DFT results

B2 ruthenium monoaluminide (No. 221), dilute solid solution of rhodium by r2SCAN (remark: it replaces Ru) → enthalpy of dissolution per solute atom at saturation 0.05 eV, volume change ΔV -0.2 Å³ per solute atom, strongest solute–vacancy binding energy among neighboring sites 0.03 eV